When CsRbAu2H6 (I-4m2) is calculated with DFT-PBEsol (remark: doubtful), the effective mass of electrons is 0.33 m_e.
We ran MS1 on CaO6Pd2Ra (P3m1, trigonal) and found that its effective mass of electrons is 2.54 m_e.